Computed values

Crystal	Symmetry	Method	Result
NaLiBi2O6	R32	DFT-r2SCAN	Γ-point frequency of the computational cell's topmost phonon branch 667.0 cm-1
PbSiC2	P3m1	DFT-PBEsol	Γ-point frequency of the computational cell's topmost phonon branch 796.4 cm-1
AlB5N6	P31m	DFT-PBEsol	Γ-point frequency of the computational cell's topmost phonon branch 1051 cm-1; mixing energy relative to AlN and BN in the P63mc structure 133.6 meV/atom
Sn4S5Te3	Cm	SevenNet-l3i5 (machine-learned potential)	Γ-point frequency of the computational cell's topmost phonon branch 277.8 cm-1
Ag4Br3Cl	Pm-3m	DFT-PBE	Γ-point frequency of the computational cell's topmost phonon branch 125.4 cm-1; mixing energy relative to AgCl and AgBr in the Fm-3m structure 3.094 meV/atom
YSc3AlN5	Imm2	SevenNet-l3i5+D3(BJ) (machine-learned potential)	Γ-point frequency of the computational cell's topmost phonon branch 686.5 cm-1
Pb4Hf2TiSnO12	Imm2	MACE-MPA-0 (machine-learned potential)	Γ-point frequency of the computational cell's topmost phonon branch 783.9 cm-1; mixing energy relative to Pb2HfTiO6 and Pb2HfSnO6 in the Amm2 structure -1.384 meV/atom
TiSi3O8	Immm	DFT-PBEsol	Γ-point frequency of the computational cell's topmost phonon branch 913.8 cm-1; mixing energy relative to TiO2 and SiO2 in the P42/mnm structure 67.36 meV/atom
ScGaO3	R3c	DFT-PBEsol	Γ-point frequency of the computational cell's topmost phonon branch 642.8 cm-1
Y3Ga2InN6	Cm	PET-MAD-S 1.6 (machine-learned potential)	Γ-point frequency of the computational cell's topmost phonon branch 637.1 cm-1
La4AsN3	Pm-3m	DFT-PBE	Γ-point frequency of the computational cell's topmost phonon branch 231.4 cm-1
Ba2ZrPbO6	I4/m	DFT-PBEsol	Γ-point frequency of the computational cell's topmost phonon branch 719.8 cm-1; mixing energy relative to BaPbO3 and BaZrO3 in the I4/mcm structure -9.560 meV/atom
In2Ga2SbP3	R3m	DFT-PBE	Γ-point frequency of the computational cell's topmost phonon branch 335.7 cm-1
Cu3AlIn2O6	C2/m	DFT-r2SCAN	Γ-point frequency of the computational cell's topmost phonon branch 707.2 cm-1; mixing energy relative to CuInO2 and CuAlO2 in the R-3m structure 31.82 meV/atom
zinc-blende AlAs	F-43m	DFT-PBE	Γ-point frequency of the computational cell's topmost phonon branch 376.6 cm-1
Al2AsP	P21/m	DFT (LDA)	Γ-point frequency of the computational cell's topmost phonon branch 427.5 cm-1; mixing energy relative to AlP and AlAs in the R-3m structure 12.02 meV/atom
In3GaSb4	P-43m	DFT-r2SCAN	Γ-point frequency of the computational cell's topmost phonon branch 191.6 cm-1; mixing energy relative to InSb and GaSb in the F-43m structure 12.55 meV/atom
Janus SnSSe	P3m1	PET-MAD-S 1.6+D3(BJ) (machine-learned potential)	Γ-point frequency of the computational cell's topmost phonon branch 322.8 cm-1
ZnCdTeSe	Pmm2	DFT-r2SCAN	Γ-point frequency of the computational cell's topmost phonon branch 189.1 cm-1; mixing energy relative to Cd2TeSe and Zn2TeSe in the P-4m2 structure 13.21 meV/atom
SnSiO4	Cmmm	DFT-PBEsol	Γ-point frequency of the computational cell's topmost phonon branch 826.0 cm-1
3C-GaP	-	GFN1-xTB (tight binding)	Γ-point frequency of the computational cell's topmost phonon branch 314.7 cm-1
MgCdO2	P-4m2	MACE-MPA-0 (machine-learned potential)	Γ-point frequency of the computational cell's topmost phonon branch 480.0 cm-1; mixing energy relative to CdO and MgO in the F-43m structure 5.453 meV/atom
diamond (C)	-	DFT-r2SCAN	Γ-point frequency of the computational cell's topmost phonon branch 1330 cm-1
In3SbP2	I-4m2	DFT-PBE	Γ-point frequency of the computational cell's topmost phonon branch 286.0 cm-1